r²SCAN+rVV10 run on Si(001)-(2×1):H surface, band of the Ge-H stretch of GeH bonded to Ge and two Si (2 modes per cell) at the reacting site after the step H* + H* → H2(g) (with one atom from each of two neighbouring top atoms that aren't dimerised (GeH-H and GeH-H); each site atom also has an outer H), 2.4 nm² cell (remark: not checked against measurements; this method's intensities are noisy on Si and Ge, and weak ones by twofold or more; the product may have lower forms) finished: surface-normal component of the infrared intensity per cell = 53 km/mol
DFT-PBEsol run on amorphous SiO2 surface model (OH coverage = 4.1 nm⁻²), band of the Si-O stretch of OH bonded to Si (mixed with the motion of the slab's own bonds; 3 modes per cell), 1.5 nm² cell (remark: not checked against measurements; one small patch, and a learned potential made the glass; rough, from few k-points) finished: integrated IR absorption intensity per cell, summed over both in-plane polarisations = 690 km/mol
rev-vdW-DF2 run on β-Si3N4(0001) with 6.0 NH2/nm² and 6.0 NH/nm², band of the symmetric N-H stretch of NH2 bonded to Si (one mode per cell) at the reacting site before the step N-MoF5* + N2H4 → N-MoF4(NHNH2)* + HF (earlier: MoF6 binds at N-H and loses F as HF; one surface proton had also moved), 1.5 nm² cell (remark: not checked against measurements) finished: surface-normal component of the infrared intensity per cell = 5.5 km/mol